Computed values

[r2SCAN+D4] (HNO3)2(Cl2) in P21/c: average volume per atom = 14 Å^3/atom
[HSE06] hexagonal FeWN2 in P63/mmc, no. 194: computed bandgap energy = 0.0 eV